DFT results

We ran hybrid DFT (HSE06) on copper incorporated on the mercury sublattice in monoclinic MgCdHgTe₃ (Cm, No. 8) (1 in 6) and found that its calculated largest Eg near the Fermi energy is 1.425 eV and its calculated occupied-unoccupied gap is 0.000 eV.
We ran hybrid DFT (HSE06) on LaZn3Si (I4mm) and found that its average DOS within approximately ±0.2 eV of the Fermi level is 0.221 states/eV per atom.
When a (112̄0)-oriented surface of hexagonal ordered MnAs₀.₅Sb₀.₅ (P6̄m2, No. 187) (3.7 Å film) is calculated with HISS (remark: doubtful: it includes the strain energy of another functional's geometry), the surface energy is 0.51 J m-2.
When the (010) surface of In4AlP2Sb3 (Imm2) (8.8 Å film) is calculated with DFT-PBEsol, the ionization potential (IP) is 4.52 eV.
We ran DFT-PBEsol on a (001)-oriented surface of orthorhombic ScIrGa (Pnma, No. 62) (11.2 Å film) and found that its calculated energy gap is 0.00 eV.
We ran r²SCAN+D3(BJ) on a neutral Hf vacancy (13-fold site) in Hf6IrSb2 (P31m) (27-atom cell) and found that its average DOS within approximately ±0.4 eV of the Fermi level is 0.704 states/eV per atom.
We ran M05 on In2Al5GaP6Sb2 (Pm) and found that its calculated energy gap is 1.86 eV.
We ran MS-PBEl on phosphorus incorporated on the sulfur sublattice (site 6 of 8) in monoclinic ordered Cd₀.₁₂₅Zn₀.₈₇₅S (Pm, No. 6) (1 in 16) (remark: doubtful: it includes the strain energy of another functional's geometry) and found that its substitution energy is 2.22 eV.